Simulation summary

monoclinic CaFeCl5 (C2/c)
functional: DFT (r2SCAN)
remark: not the ground state
cell volume per atom: 26 A^3/atom

monoclinic YAgSSe (P2_1), 6 GPa
functional: MACE-MPA-0 (machine-learned potential)
cell volume per atom: 21 A^3/atom

tetragonal USb2 (P4/nmm)
functional: MACE-MPA-0 (machine-learned potential)
elastic stiffness coefficient c44: 18.95 GPa
Poisson's ratio (Voigt–Reuss–Hill average): 0.321

rhombohedral Sr3Bi2Te6 (R-3m)
functional: TASK
electron effective mass: 0.35 m₀